Formula  Symmetry  System  Functional  Relative energy vs. the Pmmm ordering with 67% heteroatomic pairs [meV per atom]
Fe2Ni5Pd5  Pmmm  Pmmm order with 33% unlike pairs  PET-OMat-S (machine-learned potential)  -0.301